- monoclinic HfO2, N atom occupying an O lattice site neighboring a Ti atom occupying a Hf lattice site, charge +2, spin 1/2, on the O site with 3 Hf at a mean 2.08 Å, about C1 symmetry, nucleus: Hf with 7 O at 2.06 to 2.26 Å, 3.1 Å from the atom with the most spin: DFT-HSE06 (remark: hardly checked against measurements for such a metal; the isotropic part lacks core polarization) A_iso(¹⁷⁷Hf) 18.8 MHz, ¹⁷⁷Hf anisotropic hyperfine parameter b (A∥ = a + 2b) 1.71 MHz
- hexagonal wurtzite ZnO(0001) hydroxylated to 5.6 bridging OH per nm², etch step *Zn + *OH + HF(g) + H2O(g) → *Zn-F + H2O(g) + H2O(g) (HF turning OH into H2O, with H2O as the proton's relay), 1.08 nm² supercell: r2SCAN+rVV10 (remark: other bonds change too; the polar slab has an unscreened field; the saddle covers only a later part of the step; charges from the smooth valence density) Bader charge on the reacting F in the TS -0.81 e